Calculated properties

formula; case; theory; remark; result
slab of Ge(110) whose top-layer atoms are each capped with one H; "etch step (*Ge)(*GeH)GeBr2 → the surface without it + GeBr2(g) (GeBr2 leaving; once the site has reacted with 1 HBr), 1.36 nm² cell"; HSE06-D3(BJ)//r²SCAN+rVV10 with a ωB97M-V cluster correction; r2SCAN+rVV10 missed its lab check on barriers; "activation energy E_a 1.20 eV; reverse barrier from the adsorbed products 1.10 eV; overall reaction barrier, taken as the greatest climb from any state to a later one on the energy profile including desorption 1.20 eV"
amorphous SiO2 with 4.1 OH per nm²; "reaction O-SiMe2Cl* + H2O → O-SiMe2(OH)* + HCl (co-reactant's ligand exchange; following O-H* + SiMe2Cl2 → O-SiMe2Cl* + HCl; the grafted Si is bonded to one O of the surface), 1.45 nm² cell"; rev-vdW-DF2//r²SCAN+rVV10; "r2SCAN+rVV10 missed its lab check on barriers; one patch of a glass that a learned potential made"; "activation energy from the adsorbed state 0.92 eV; ΔE‡ relative to separated reactants 0.44 eV; reverse barrier from the adsorbed products 0.86 eV"
otherwise H-saturated Si(110); reaction GeCl4(g) → GeCl3* + Cl* (dissociative adsorption) at two top atoms that face each other across a trough (bare Si and bare Si), 1.25 nm² cell; RPBE//r²SCAN+rVV10; r2SCAN+rVV10 missed its lab check on barriers; "activation energy from the adsorbed state 0.04 eV; apparent activation energy (TS relative to the separated reactants) 0.25 eV; E_a,rev 2.17 eV; max(E_j − E_i) over all states i and later states j of the reaction path 0.25 eV"